- K6SeS2 in Immm: r²SCAN magnetization M 0.00 μB/atom
- Sr4ThO2(O2)4 in I4/m: r²SCAN magnetization M 0.00 μB/atom